Calculated properties

Q: What does HSE06 + SOC give for valence-band holes in CaZrO3 (calcium zirconate) (space group R3c)?
A: The Seebeck coefficient S at T = 900 K and doping concentration 1e+18 cm⁻³ is 907 μV K⁻¹, the Seebeck coefficient S at T = 900 K and doping concentration 1e+19 cm⁻³ is 709 μV K⁻¹, the Seebeck coefficient S at T = 900 K and doping concentration 1e+20 cm⁻³ is 511 μV K⁻¹ and the Seebeck coefficient S at T = 900 K and doping concentration 1e+21 cm⁻³ is 313 μV K⁻¹.

Task: estimate the HSE06 + SOC result for conduction-band electrons in ordered In0.5Al0.5Se (space group I4/mcm).
Answer: Seebeck coefficient S at T = 900 K and doping concentration 1e+18 cm⁻³ -2 μV K⁻¹, Seebeck coefficient S at T = 900 K and doping concentration 1e+19 cm⁻³ -4 μV K⁻¹ and Seebeck coefficient S at T = 900 K and doping concentration 1e+20 cm⁻³ -23 μV K⁻¹

Task: estimate the HSE06 + SOC result for valence-band holes in Sn2BaF6 (space group C2/c).
Answer: Seebeck coefficient S at T = 900 K and doping concentration 1e+18 cm⁻³ 784 μV K⁻¹, Seebeck coefficient S at T = 900 K and doping concentration 1e+19 cm⁻³ 586 μV K⁻¹, Seebeck coefficient S at T = 900 K and doping concentration 1e+20 cm⁻³ 387 μV K⁻¹ and Seebeck coefficient S at T = 900 K and doping concentration 1e+21 cm⁻³ 190 μV K⁻¹

Task: estimate the HSE06 + SOC result for valence-band holes in NaGeTaO5 (space group C2/c) (remark: The holes are so heavy that they may hop rather than move in bands, which the calculation assumes).
Answer: Seebeck coefficient S at T = 900 K and doping concentration 1e+18 cm⁻³ 856 μV K⁻¹, Seebeck coefficient S at T = 900 K and doping concentration 1e+19 cm⁻³ 657 μV K⁻¹, Seebeck coefficient S at T = 900 K and doping concentration 1e+20 cm⁻³ 459 μV K⁻¹ and Seebeck coefficient S at T = 900 K and doping concentration 1e+21 cm⁻³ 261 μV K⁻¹

Task: estimate the r²SCAN + SOC result for valence-band holes in Cs3B12H12Br (space group R-3m).
Answer: Seebeck coefficient S at T = 900 K and doping concentration 1e+18 cm⁻³ 783 μV K⁻¹, Seebeck coefficient S at T = 900 K and doping concentration 1e+19 cm⁻³ 585 μV K⁻¹, Seebeck coefficient S at T = 900 K and doping concentration 1e+20 cm⁻³ 386 μV K⁻¹ and Seebeck coefficient S at T = 900 K and doping concentration 1e+21 cm⁻³ 183 μV K⁻¹

Q: What does r²SCAN + SOC give for conduction-band electrons in ordered Sr0.5Ca1.5Sn (space group Pmc21) (remark: The undoped crystal's own electrons and holes change the coefficient by 10 μV/K or more up to 10¹⁸ per cm³ at 600 K and up to 10¹⁹ at 900 K, and the second set's often at heavier doping and lower temperature too. Those values hang on the gap, and on giving electrons and holes the same relaxation time. r2SCAN usually makes a gap too narrow. HSE06 gives these bands a gap of 0.57 eV)?
A: The Seebeck coefficient S at T = 900 K and doping concentration 1e+18 cm⁻³ is -182 μV K⁻¹, the Seebeck coefficient S at T = 900 K and doping concentration 1e+19 cm⁻³ is -337 μV K⁻¹, the Seebeck coefficient S at T = 900 K and doping concentration 1e+20 cm⁻³ is -253 μV K⁻¹ and the Seebeck coefficient S at T = 900 K and doping concentration 1e+21 cm⁻³ is -115 μV K⁻¹.

Task: estimate the r²SCAN + SOC result for valence-band holes in UPbBa2O6 (space group Fm-3m) (remark: The undoped crystal's own electrons and holes change the coefficient by 10 μV/K or more up to 10¹⁸ per cm³ at 900 K, and the second set's often at heavier doping and lower temperature too. Those values hang on the gap, and on giving electrons and holes the same relaxation time. r2SCAN usually makes a gap too narrow. HSE06 gives these bands a gap of 2.46 eV).
Answer: Seebeck coefficient S at T = 900 K and doping concentration 1e+18 cm⁻³ 693 μV K⁻¹, Seebeck coefficient S at T = 900 K and doping concentration 1e+19 cm⁻³ 606 μV K⁻¹, Seebeck coefficient S at T = 900 K and doping concentration 1e+20 cm⁻³ 416 μV K⁻¹ and Seebeck coefficient S at T = 900 K and doping concentration 1e+21 cm⁻³ 216 μV K⁻¹

Task: estimate the HSE06 + SOC result for electrons in Al2SnS4 (space group Cccm).
Answer: Seebeck coefficient S at T = 900 K and doping concentration 1e+18 cm⁻³ -669 μV K⁻¹, Seebeck coefficient S at T = 900 K and doping concentration 1e+19 cm⁻³ -471 μV K⁻¹, Seebeck coefficient S at T = 900 K and doping concentration 1e+20 cm⁻³ -281 μV K⁻¹ and Seebeck coefficient S at T = 900 K and doping concentration 1e+21 cm⁻³ -136 μV K⁻¹

Q: What does HSE06 + SOC give for valence-band holes in CdNa2Cl4 (space group Pbam)?
A: The Seebeck coefficient S at T = 900 K and doping concentration 1e+18 cm⁻³ is 848 μV K⁻¹, the Seebeck coefficient S at T = 900 K and doping concentration 1e+19 cm⁻³ is 650 μV K⁻¹, the Seebeck coefficient S at T = 900 K and doping concentration 1e+20 cm⁻³ is 451 μV K⁻¹ and the Seebeck coefficient S at T = 900 K and doping concentration 1e+21 cm⁻³ is 253 μV K⁻¹.

Q: What does r²SCAN + SOC give for conduction-band electrons in 6H-ZnBa3Sb2O9?
A: The Seebeck coefficient S at T = 900 K and doping concentration 1e+18 cm⁻³ is -496 μV K⁻¹, the Seebeck coefficient S at T = 900 K and doping concentration 1e+19 cm⁻³ is -301 μV K⁻¹ and the Seebeck coefficient S at T = 900 K and doping concentration 1e+20 cm⁻³ is -126 μV K⁻¹.

Task: estimate the HSE06 + SOC result for holes in BaCu3InS4 (space group Ama2).
Answer: Seebeck coefficient S at T = 900 K and doping concentration 1e+18 cm⁻³ 729 μV K⁻¹, Seebeck coefficient S at T = 900 K and doping concentration 1e+19 cm⁻³ 531 μV K⁻¹, Seebeck coefficient S at T = 900 K and doping concentration 1e+20 cm⁻³ 333 μV K⁻¹ and Seebeck coefficient S at T = 900 K and doping concentration 1e+21 cm⁻³ 140 μV K⁻¹

Q: What does r²SCAN + SOC give for conduction-band electrons in monazite-type calcium selenate?
A: The Seebeck coefficient S at T = 900 K and doping concentration 1e+18 cm⁻³ is -564 μV K⁻¹, the Seebeck coefficient S at T = 900 K and doping concentration 1e+19 cm⁻³ is -367 μV K⁻¹ and the Seebeck coefficient S at T = 900 K and doping concentration 1e+20 cm⁻³ is -181 μV K⁻¹.

Q: What does r²SCAN + SOC give for valence-band holes in ScCuSeS (space group C2/m) (remark: The undoped crystal's own electrons and holes change the coefficient by 10 μV/K or more up to 10¹⁸ per cm³ at 900 K, and the second set's often at heavier doping and lower temperature too. Those values hang on the gap, and on giving electrons and holes the same relaxation time. r2SCAN usually makes a gap too narrow. HSE06 gives these bands a gap of 1.63 eV)?
A: The Seebeck coefficient S at T = 900 K and doping concentration 1e+18 cm⁻³ is 511 μV K⁻¹, the Seebeck coefficient S at T = 900 K and doping concentration 1e+19 cm⁻³ is 451 μV K⁻¹, the Seebeck coefficient S at T = 900 K and doping concentration 1e+20 cm⁻³ is 274 μV K⁻¹ and the Seebeck coefficient S at T = 900 K and doping concentration 1e+21 cm⁻³ is 142 μV K⁻¹.

Task: estimate the r²SCAN + SOC result for conduction-band electrons in GaZn2AgS4 (space group I-42m).
Answer: Seebeck coefficient S at T = 900 K and doping concentration 1e+18 cm⁻³ -429 μV K⁻¹, Seebeck coefficient S at T = 900 K and doping concentration 1e+19 cm⁻³ -238 μV K⁻¹ and Seebeck coefficient S at T = 900 K and doping concentration 1e+20 cm⁻³ -88 μV K⁻¹

Task: estimate the HSE06 + SOC result for valence-band holes in PbBi6O20P4 (space group P-1).
Answer: Seebeck coefficient S at T = 900 K and doping concentration 1e+18 cm⁻³ 781 μV K⁻¹, Seebeck coefficient S at T = 900 K and doping concentration 1e+19 cm⁻³ 583 μV K⁻¹, Seebeck coefficient S at T = 900 K and doping concentration 1e+20 cm⁻³ 385 μV K⁻¹ and Seebeck coefficient S at T = 900 K and doping concentration 1e+21 cm⁻³ 191 μV K⁻¹

Task: estimate the HSE06 + SOC result for holes in CuPt2S4 (space group P2/m).
Answer: Seebeck coefficient S at T = 900 K and doping concentration 1e+18 cm⁻³ 595 μV K⁻¹, Seebeck coefficient S at T = 900 K and doping concentration 1e+19 cm⁻³ 532 μV K⁻¹, Seebeck coefficient S at T = 900 K and doping concentration 1e+20 cm⁻³ 336 μV K⁻¹ and Seebeck coefficient S at T = 900 K and doping concentration 1e+21 cm⁻³ 136 μV K⁻¹